First-principles data

With DFT-r2SCAN, we obtain for BiCu3S3 (P212121, #19) a bulk modulus B0 of 43 GPa.
Calculations on the (101) surface of MgS3Sn2 (Pnma, #62) with DFT-r2SCAN yield a surface energy σ of 0.2 J/m2.
With DFT-HSE06, we obtain for ordered KIn0.5Ga0.5Se0.5S1.5 (C2/c, #15) a calculated band gap of 3.0 eV.
Calculations on the (100) surface of Ba8O24Sb4Sn3 (Cmmm, #65) with DFT-r2SCAN (remark: may be polar) yield a surface energy σ of 1.2 J/m2.
With DFT-r2SCAN, we obtain for the (0001) surface of B4Li2Ti (R-3m, #166) (slab: large) a r2SCAN-calculated hydrogen adsorption energy ΔE_H of 0.22 eV, a r²SCAN adsorption energy of CH3 of 0.95 eV and an E_ads(H) − E_ads(CH3) (r²SCAN) of -0.73 eV.
Calculations on Nb2PSTa6 (P4mm, #99) with DFT-r2SCAN yield a volume per atom of 17 Å³/atom.
Calculations on InSc2Te4Tl (R-3m, #166) with r2SCAN+rVV10 yield a modulus of rigidity (G) of 24 GPa and a modulus of elasticity of 59 GPa.
With DFT-r2SCAN, we obtain for Be8Hf9N18 (Cm, #8) (remark: the magnetic order is undecided) a net spin moment of 0.0 μ_B/atom.
Calculations on InV5O8 (C2/m) with DFT-r2SCAN yield a calculated band gap of 0.4 eV.
With r2SCAN+U with independent particles and HSE06's gap, where absorption reaches 1 per μm, we obtain for Mg2Ni2O9Ta2 (P-3c1, #165) (gap: HSE06, wavelength: 589, thickness: 500) a photon energy at which the absorption coefficient reaches 1 μm⁻¹ of 5.10 eV.
Calculations on PaBO4 (I41/amd) with DFT-r2SCAN yield a modulus of rigidity (G) of 83 GPa and a modulus of elasticity of 221 GPa.
With DFT-r2SCAN, we obtain for Ac4FeAl3O12 (Im-3m) a ΔHf of -3.4 eV per atom.